Simulation summary

Q: What does PBEsol give for BaSrZn [P4/mmm]?
A: The elastic stiffness c33 is 26.98 GPa, the elastic stiffness c44 is 11.40 GPa, the intraband plasma frequency ω_p (isotropic average) is 3.402 eV, the ω_p (basal plane) is 3.691 eV, the free-carrier plasma energy in the c direction is 2.732 eV and the mean ρ_0 × λ over crystal directions is 18.41 10⁻¹⁶ Ω m².